First-principles data

[DFT (r2SCAN)] Rh4IrPt3 (C2/m) (remark: metallic, and in good metals electrons carry most of the heat): B/G = 2.08, longitudinal sound velocity = 5.27 km s⁻¹, S-wave velocity V_S = 2.85 km s⁻¹, average elastic wave velocity v_m = 3.18 km s⁻¹, θ_D = 390 K, κ_L,min = 1.0 W/m-K
[r2SCAN+rVV10] orthorhombic Sr2RhPdBi4 (Amm2, No. 38): real part of the dielectric function at 633 nm = -2.4, imaginary relative permittivity (2nk) at 633 nm = 13
[DFT (r2SCAN)] tetragonal Y2IrPd (P4/mmm, No. 123): yttrium electric field gradient (V_zz) = -0.74 ×10²¹ V/m², Y-site field-gradient asymmetry parameter = 0.00, palladium electric field gradient (V_zz) = -1.28 ×10²¹ V/m², Pd-site field-gradient asymmetry parameter = 0.00, Pd NQCC (absolute value) = 20.4 MHz, Pd NQR frequency ν_NQR (highest line) = 6.13 MHz
[DFT (r2SCAN)] rhombohedral Sr2Ni17 (R-3m, No. 166): density of electronic states at ε_F = 0.96 per eV per atom
[DFT (r2SCAN)] triclinic KZnB3O6 (P-1, No. 2): density-of-states mass of conduction electrons = 0.59 m_e, effective DOS N_c (T = 300 K) = 1.1e+19 cm⁻³, energy offset of the second conduction band from the first = 2.32 eV, hole mass = 4.2 m_e, valence band DOS mass = 7.2 m_e, effective density of states in the valence band at 300 K = 4.8e+20 cm⁻³
[DFT (r2SCAN)] CaAuInAl (C2/m): calcium electric field gradient (V_zz) = 2.27 ×10²¹ V/m², Ca-site field-gradient asymmetry parameter = 0.83, Ca NQCC (absolute value) = 2.23 MHz, Ca NQR frequency ν_NQR (highest line) = 0.444 MHz, indium electric field gradient (V_zz) = -6.20 ×10²¹ V/m², In-site field-gradient asymmetry parameter = 0.76
[DFT (r2SCAN)] Cs3AcTa2O8 (P-3m1): distance between the nearest tantalum and oxygen atoms = 1.80 Å, distance between the nearest actinium and oxygen atoms = 2.50 Å, distance between the nearest cesium and oxygen atoms = 2.80 Å
[r2SCAN+U] triclinic RbCoF4 (P-1, No. 2): mean Bader effective charge Q_B of Rb = 0.93 e, mean Bader effective charge Q_B of Co = 1.96 e, mean Bader effective charge Q_B of F = -0.72 e
[DFT (r2SCAN)] tetragonal PuSn2 (I41/amd, No. 141): mean atomic volume = 26 A^3/atom
[DFT (r2SCAN)] Hf2AsPS2 (Imm2): imaginary part of the interband dielectric function at 3 eV = 13, imaginary part of the interband dielectric function at 5 eV = 12
[DFT (r2SCAN)] Fr2NaEuF6 (Fm-3m): magnetisation μ_0M = 0.36 T
[r2SCAN+rVV10] monoclinic C5H8BrCuF2NO2 (P21/m, No. 11): mean Bader effective charge Q_B of N = -1.32 e, mean Bader effective charge Q_B of H = 0.39 e, mean Bader effective charge Q_B of Cu = 1.31 e, mean Bader effective charge Q_B of C = 0.20 e, mean Bader effective charge Q_B of O = -1.25 e, mean Bader effective charge Q_B of Br = -0.03 e
[r2SCAN+U] monoclinic CuNi(SO4)2 (P21/c, No. 14): Ni NQCC (absolute value) = 10.6 MHz, Ni NQR frequency ν_NQR (highest line) = 5.53 MHz, sulfur electric field gradient (V_zz) = -1.69 ×10²¹ V/m², S-site field-gradient asymmetry parameter = 0.86, S NQCC (absolute value) = 2.83 MHz, S NQR frequency ν_NQR (highest line) = 1.58 MHz
[DFT (r2SCAN)] hexagonal Ti3Pt3Al2 (P63/mcm, No. 193): Bader volume averaged over Ti sites = 11.4 Å³, Bader volume averaged over Pt sites = 26.7 Å³, Bader volume averaged over Al sites = 6.1 Å³
[r2SCAN+rVV10] Sb4S3 (R-3m): bulk modulus B = 35 GPa
[hybrid DFT (HSE06)] monoclinic Nb3CTe3 (P21/m, No. 11): bandgap calculated with spin–orbit coupling (SOC) = 0.00 eV
[DFT (r2SCAN)] trigonal La2Au4ZnBi (P-3m1, No. 164): spectral reflectance R(λ) at 450 nm = 47 %, spectral reflectance R(λ) at 550 nm = 56 %, spectral reflectance R(λ) at 633 nm = 52 %, spectral reflectance R(λ) at 650 nm = 52 %
[r2SCAN+rVV10] tetragonal CaAtF (P4/nmm, No. 129): mean atomic volume = 25 A^3/atom
[hybrid DFT (HSE06)] Cs2NpB2O7 (C2/c): theoretical band gap = 3.8 eV
[DFT (r2SCAN)] cubic Sr2VH6 (Fm-3m, No. 225): Bader volume averaged over Sr sites = 18.7 Å³, Bader volume averaged over V sites = 11.5 Å³, Bader volume averaged over H sites = 10.8 Å³
[DFT (r2SCAN)] Sr16Cu8O16(BO3)(CO3)7 (P1): 3d-projected electron count per Cu site in the occupied bands = 9.2, centroid of the occupied Cu 3d PDOS (E_F = 0) = -2.54 eV, 2p-projected electron count per B site in the occupied bands = 1.0, centroid of the occupied B 2p PDOS (E_F = 0) = -4.70 eV, 2p-projected electron count per C site in the occupied bands = 1.4, centroid of the occupied C 2p PDOS (E_F = 0) = -7.56 eV
[r2SCAN+U+rVV10] hexagonal Cs3V2Br9 (P63/mmc, No. 194): vanadium electric field gradient (V_zz) = 7.00 ×10²¹ V/m², V-site field-gradient asymmetry parameter = 0.00, V NQCC (absolute value) = 8.80 MHz, V NQR frequency ν_NQR (highest line) = 1.88 MHz
[r2SCAN+rVV10] monoclinic C13H13NO2 (P21, No. 4): nitrogen electric field gradient (V_zz) = -8.21 ×10²¹ V/m², N-site field-gradient asymmetry parameter = 0.32, N NQCC (absolute value) = 4.06 MHz, N NQR frequency ν_NQR (highest line) = 3.37 MHz
[r2SCAN+rVV10] tetragonal C4H2P2OCl4 (P-421m, No. 113): E_above_hull = 291 meV atom⁻¹, E_coh = 4.26 eV atom⁻¹, calculated density = 1.82 g cm⁻³
[r2SCAN + SOC] MgCd3Se4 (P-43m): r2SCAN E_g w/ SOC = 1.49 eV
[r2SCAN+rVV10] C14H22CoN4O12 (P-1): distance between the nearest hydrogen and oxygen atoms = 0.97 Å, distance between the nearest nitrogen and hydrogen atoms = 1.04 Å, distance between the nearest hydrogen and carbon atoms = 1.09 Å, distance between the nearest carbon and oxygen atoms = 1.24 Å, distance between the nearest nitrogen and carbon atoms = 1.33 Å, distance between the nearest cobalt and oxygen atoms = 2.02 Å
[DFT (r2SCAN)] Sc7Sn3C2 (Cmmm): Bader volume averaged over Sc sites = 11.9 Å³, Bader volume averaged over Sn sites = 38.3 Å³, Bader volume averaged over C sites = 17.2 Å³
[DFT (r2SCAN)] ScMgNiZn (F-43m): unscreened Drude plasma frequency ħω_p = 5.50 eV, lowest bulk plasmon energy = 13.13 eV, localised surface plasmon Q factor (−ε_1/ε_2) for 633 nm light = 0.50, solar-weighted absorptance of an optically thick sample = 36 %, luminous transmittance T_lum for a 10 nm thin film = 43 %, average interband dielectric loss factor ε″ over the 800–2500 nm band = 33
[r2SCAN+U] rhombohedral Co2FeSnO6 (R3, No. 146): 3d-projected electron count per Co site in the occupied bands = 7.1, band center ε_3d − E_VBM of occupied Co states = -2.54 eV, 3d-projected electron count per Fe site in the occupied bands = 5.6, band center ε_3d − E_VBM of occupied Fe states = -6.01 eV, 5s-projected electron count per Sn site in the occupied bands = 0.6, band center ε_5s − E_VBM of occupied Sn states = -6.97 eV
[r2SCAN+rVV10] tetragonal Cs5AgBr4 (I4/mmm, No. 139): in-plane (ab) hole effective mass = 0.49 m_e
[DFT (r2SCAN)] NaSmGeO4 (Pnma) (remark: 4f levels left out): slope of E_g versus pressure = 35.2 meV/GPa, theoretical hydrostatic deformation potential of the gap (dE_g/dlnV) = -3.16 eV, theoretical direct band gap deformation potential ∂E_g,dir/∂ln V = -3.62 eV, hydrostatic bulk modulus = 89.8 GPa
[DFT (r2SCAN)] monoclinic CsK2Na3Br6 (C2/m, No. 12): r2SCAN-calculated gap in the absence of spin-orbit effects = 4.85 eV